Calculated properties

Task: estimate the PBEsol ΔSCF on r²SCAN+rVV10 geometries result for an F atom (bonded to Al of the surface; one of 3 alike) of reacted SF6 (split into F3S (with no bond to the surface) and 3 × F (on Al)) on adsorbate-free Al(111) (θ = 0.91 nm⁻²) (remark: not checked against measurements; other products may be lower).
Answer: core-level F 1s binding-energy shift (relative to F bonded to S in gaseous SF6, after adding the adsorbate-free surface's work function) -6.72 eV